Task: estimate the DFT-PBEsol result for the band of the wag of NH2 bonded to Si (the lower in wavenumber of 2 such; one mode per cell) at the reacting site after the step N-H* + SiMe3(NMe2) → N-SiMe3* + HNMe2 on Si(100)-(2×1), with one NH2 and one H on each dimer, and every NH2 on the same side of the row (1.2 nm² cell) (remark: the product may have lower forms).
Answer: harmonic frequency 562 1/cm

Q: What does r²SCAN ΔSCF on r²SCAN+rVV10 geometries give for a surface Ga atom (bonded to 3 N, and to S of the adsorbate; 1.8 Å below the adsorbate-free surface's top heavy atom) beside the adsorbed product of the step NH2* + H2S → SH* + NH3 on (10$\bar{1}$0)-oriented GaN whose outermost Ga atoms each carry one NH$_2$ and whose outermost N atoms each carry one H (coverage 1.01 per nm²) (remark: its lab check passed, but had no case like this; its calibration, in a metal, may not carry over; the product may have lower forms)?
A: The Ga 2p3/2 BE (vs. E$_{vac}$ of the adsorbate-free surface, one-point calibration to experiment) is 1121.31 eV.

Q: What does DFT (LDA) give for wurtzite GaN co-doped with Mg (25% of cation sites) and Mo (8.33% of cation sites) (stress-free, one quasi-random Ga32Mg12Mo4N48 cell, uniform polarization reversal through the layered hexagonal structure) (remark: not checked against measurements; an electronic state is unsure; a structure has almost no gap, so the k-mesh may be too coarse)?
A: The ferroelectric switching barrier is 237.9 meV per formula unit and the relative energy of the reversed state (initial state = 0, dopants not redistributed) is 18.3 meV per formula unit.

Q: What does HSE06 on r²SCAN+rVV10 geometries give for layered hexagonal (held flat) AlN with Mg on 16.7% of the cation sites and Zr on 16.7% of the cation sites (clamped to the wurtzite phase's (0001) plane at -2% biaxial strain, one quasi-random Al32Mg8Zr8N48 cell) (remark: not checked against measurements)?
A: The relative energy (wurtzite film = 0) is 387.2 meV per formula unit.

Task: estimate the DD-PBE0 on HSE06 geometries result for the $\mathrm{Ga_{Ge}}$-$\mathrm{V_{Ge}}$ associate in diamond-cubic Ge (at the measured lattice, charge 0, spin 1/2, about Cs symmetry, nucleus: Ge with 4 Ge at 2.45 to 2.46 Å, 4.15 Å from the atom with the most spin, mean of 2 alike) (remark: sensitive to the k-mesh).
Answer: net spin within the atom's Voronoi cell 0.031 electrons

Task: estimate the rev-vdW-DF2 result for the reaction Si2Cl6* → 2 SiCl3* on Si-terminated Mo3Si(110) precovered with 3.0 N(CH3)2 per nm² (1.35 nm² cell) (remark: this method missed its lab check on clean surfaces' barriers; the layer rearranges into a higher form than its reference, and a lower one may exist; no saddle was found on the path).
Answer: E$_{max}$(proposed path) − E(adsorbed reactant) 1.08 eV and apparent barrier along the proposed path, referenced to the gas-phase reactant 0.63 eV

Task: estimate the binary-encounter-Bethe (BEB) theory on G0W0 levels//ωB97X-D3(BJ) result for gaseous BiF2 (name: bismuth difluoride) (remark: not checked against measurements).
Answer: Maxwellian electron-impact ionization rate coefficient at T$_e$ = 2 eV 2e-16 m³/s, Maxwellian electron-impact ionization rate coefficient at T$_e$ = 3 eV 1.4e-15 m³/s, Maxwellian electron-impact ionization rate coefficient at T$_e$ = 5 eV 8.4e-15 m³/s and Maxwellian electron-impact ionization rate coefficient at T$_e$ = 10 eV 4.3e-14 m³/s

Task: estimate the r²SCAN + T-matrix and Boltzmann transport result for $\mathrm{Fe_{i}}$ in rhombohedral ZnInGaO$_4$ [#160] (ordered model, charge +3, 5 unpaired electrons, no free-carrier scattering, 1e20 defects/cm³) (remark: this method missed its lab check on dopants that give free carriers; the defect's scattering is probably a little low; leaves out scattering by the defect's spin or reorientation; the real, disordered material conducts heat much less well).
Answer: mean phonon-defect scattering rate at 1.5 THz (force-constant perturbation only) 8.2 ns⁻¹

Task: estimate the r²SCAN with HSE06 band edges result for $\mathrm{Nb_{Ta}}$ in ferroelectric LiTaO$_3$ (with the pure elements as reservoirs) (remark: not checked against measurements).
Answer: defect formation energy with E$_F$ halfway between the VBM and CBM 0.77 eV and lowest-formation-energy charge state at midgap 0.00 e

Task: estimate the r²SCAN+rVV10//rev-vdW-DF2 result for the formation of HCOO* and H* from HCOOH* on the Ru(0001) slab with Cp preadsorbed at a surface density of 1.9 nm⁻² (1.59 nm² cell) (remark: not checked against measurements).
Answer: ΔE$_{rxn}$ (species adsorbed separately) -1.57 eV

Q: What does DFT-r2SCAN give for La on Hf's site next to Ti on Hf's site in HfSiO4 [I41/amd] (charge -1)?
A: The q$_{Bader}$(O) for one atom 3.4 Å from the defect center is -1.47 e, the mean Bader charge per atom for 2 O atoms lying 3.6 Å from the defect center is -1.50 e, the q$_{Bader}$(O) for one atom 3.8 Å from the defect center is -1.45 e, the q$_{Bader}$(O) for one atom 4.1 Å from the defect center is -1.49 e and the q$_{Bader}$(Hf) for one atom 5.0 Å from the defect center is 2.72 e.

Task: estimate the RPBE on r²SCAN geometries result for $\mathrm{Mo_{Ir}}$ in orthorhombic IrSi [#62] (remark: not checked against measurements).
Answer: solution energy of Mo relative to bulk Mo and bulk Ir 1.32 eV

Q: What does transition-state theory on PBEsol give for a lone Ta adatom on 1.5% biaxially compressed Rh(111) (remark: not checked against measurements)?
A: The hopping rate per path in the easiest direction at 25 °C is 530000 s⁻¹, the hopping rate per path in the easiest direction at 100 °C is 1.1e+07 s⁻¹, the hopping rate per path in the easiest direction at 250 °C is 3.8e+08 s⁻¹ and the hopping rate per path in the easiest direction at 400 °C is 2.6e+09 s⁻¹.

Task: estimate the G0W0 from r²SCAN + r²SCAN relaxation energies result for $\mathrm{Sb_{Al}}$ in MgAl$_2$O$_4$ spinel [#227] (remark: the host's gap may be too narrow; not converged with the cell's size; not checked against measurements).
Answer: transition level ε(0/2-) measured from the VBM 7.01 eV

Q: What does DFT-r2SCAN give for an O atom (bonded to 2 In and 1 Ga; 3.39 Å from the defect) at interstitial H (charge +1; as a hydroxyl; nearest metals Zn at 2.3 Å, Ga at 2.6 Å, Ga at 2.7 Å, In at 2.9 Å and Zn at 2.9 Å) in amorphous 1:1:4 indium-gallium-zinc oxide (remark: such values missed their lab check; a learned potential made the glass)?
A: The NQCC C_Q for ¹⁷O is 4.26 MHz and the η$_Q$ is 0.57.

Task: estimate the r²SCAN+rVV10 result for BN [P63/mmc] (layered hexagonal structure, in tension along [2-1-10], other stresses relaxed).
Answer: transverse strain along [0001] at 1% tensile strain 0.0 %, transverse strain along [0001] at 2.5% tensile strain 0.0 %, transverse strain along [0001] at 5% tensile strain -0.4 %, transverse strain along [0001] at 7.5% tensile strain 0.1 %, transverse strain along [0001] at 10% tensile strain -0.1 % and transverse strain along [0001] at 12.5% tensile strain -0.7 %